Computed values

CsYO2 [P6_3/mmc, #194], pressurized to 10 GPa
functional: DFT-PBEsol
elastic constant C33: 212.7 GPa
elastic constant C44: 38.99 GPa
Poisson's ratio (Hill average): 0.310
longitudinal speed of sound in a polycrystal: 5.702 km/s
transverse speed of sound in a polycrystal: 2.994 km/s
elastic Debye temperature: 392.6 K

K2CdH4 [I4/mmm]
functional: DFT-PBEsol
elastic constant C33: 41.18 GPa
elastic constant C44: 13.89 GPa
Poisson's ratio (Hill average): 0.236
longitudinal speed of sound in a polycrystal: 4.026 km/s
transverse speed of sound in a polycrystal: 2.365 km/s
elastic Debye temperature: 310.0 K

NaLuSe2 [R-3m, #166]
functional: DFT-PBEsol
elastic constant C33: 63.10 GPa
elastic constant C44: 25.01 GPa
Poisson's ratio (Hill average): 0.230
longitudinal speed of sound in a polycrystal: 3.636 km/s
transverse speed of sound in a polycrystal: 2.153 km/s
elastic Debye temperature: 245.9 K

ZrPt4Se8Te2 [P3m1], on the lattice of VPt4Se8Te2
functional: r2SCAN+D3(BJ)
elastic constant C33: 41.00 GPa
elastic constant C44: 29.17 GPa
Poisson's ratio (Hill average): 0.251

KHCl2 [R-3m]
functional: DFT-r2SCAN
elastic constant C33: 25.90 GPa
elastic constant C44: 0.77 GPa
Poisson's ratio (Hill average): 0.438
longitudinal speed of sound in a polycrystal: 3.142 km/s
transverse speed of sound in a polycrystal: 1.046 km/s
elastic Debye temperature: 113.2 K

La3Ir7Pd2 [R-3m, #166]
functional: DFT-PBEsol
elastic constant C33: 327.4 GPa
elastic constant C44: 61.85 GPa
Poisson's ratio (Hill average): 0.360
longitudinal speed of sound in a polycrystal: 4.343 km/s
transverse speed of sound in a polycrystal: 2.034 km/s
elastic Debye temperature: 259.7 K

Hf2Co2Cu [P4/mbm, #127], keeping the Hf2Co2Au lattice
functional: DFT-PBEsol
elastic constant C33: 187.0 GPa
elastic constant C44: 63.88 GPa
Poisson's ratio (Hill average): 0.355
longitudinal speed of sound in a polycrystal: 4.120 km/s
transverse speed of sound in a polycrystal: 1.955 km/s
elastic Debye temperature: 263.5 K

ZrSn3SSe7 [P3m1, #156]
functional: rVV10
elastic constant C33: 35.14 GPa
elastic constant C44: 8.97 GPa
Poisson's ratio (Hill average): 0.276

Sc2Ti2BiSb [I4mm, #107]
functional: DFT-PBEsol
elastic constant C33: 173.8 GPa
elastic constant C44: 45.96 GPa
Poisson's ratio (Hill average): 0.283
longitudinal speed of sound in a polycrystal: 4.769 km/s
transverse speed of sound in a polycrystal: 2.621 km/s
elastic Debye temperature: 316.1 K

Co2Pt2Ni3Al7 [P4/mmm, #123], keeping the Ir2Pt2Ni3Al7 lattice
functional: DFT-r2SCAN
elastic constant C33: 175.4 GPa
elastic constant C44: 100.6 GPa
Poisson's ratio (Hill average): 0.330
longitudinal speed of sound in a polycrystal: 5.364 km/s
transverse speed of sound in a polycrystal: 2.705 km/s
elastic Debye temperature: 383.9 K

RaP2O6 [P-31m, #162]
functional: DFT-r2SCAN
elastic constant C33: 246.0 GPa
elastic constant C44: 47.38 GPa
Poisson's ratio (Hill average): 0.271
longitudinal speed of sound in a polycrystal: 6.596 km/s
transverse speed of sound in a polycrystal: 3.695 km/s
elastic Debye temperature: 532.2 K

In2S2Te [R3m, #160]
functional: rev-vdW-DF2
elastic constant C33: 38.29 GPa
elastic constant C44: 9.59 GPa
Poisson's ratio (Hill average): 0.343

Ni3In2 [P-3m1, #164]
functional: DFT-PBEsol
elastic constant C33: 196.1 GPa
elastic constant C44: 47.72 GPa
Poisson's ratio (Hill average): 0.418
longitudinal speed of sound in a polycrystal: 4.231 km/s
transverse speed of sound in a polycrystal: 1.586 km/s
elastic Debye temperature: 216.1 K

Sn2PtS6 [P-3m1, #164]
functional: rev-vdW-DF2
elastic constant C33: 27.50 GPa
elastic constant C44: 12.78 GPa
Poisson's ratio (Hill average): 0.239

Ag6Co [R-3, #148]
functional: DFT-r2SCAN
elastic constant C33: 172.1 GPa
elastic constant C44: 27.17 GPa
largest spin moment on one atom: 2.060 μB
Poisson's ratio (Hill average): 0.369
longitudinal speed of sound in a polycrystal: 3.850 km/s
transverse speed of sound in a polycrystal: 1.756 km/s

GaAl4N2As3 [I-4m2]
functional: SG4
elastic constant C33: 137.8 GPa
elastic constant C44: 53.75 GPa
Poisson's ratio (Hill average): 0.297
Vickers hardness (empirical estimate): 7.453 GPa
longitudinal speed of sound in a polycrystal: 6.380 km/s
transverse speed of sound in a polycrystal: 3.429 km/s